Simulation summary

α-gallium nitride, Fe incorporated on the Ga sublattice neighboring interstitial N, charge +2, spin 2, about C1 symmetry, nucleus: Ga with 4 N at 1.94 to 1.97 Å, 3.26 Å from the atom with the most spin by DD-PBE0 on HSE06 geometries (remark: may be spin-contaminated; the isotropic part lacks core polarization) → isotropic hf interaction constant a of ⁶⁹Ga 7.13 MHz, anisotropic part (A∥ − a_iso)/2 of the ⁶⁹Ga hyperfine interaction 1.52 MHz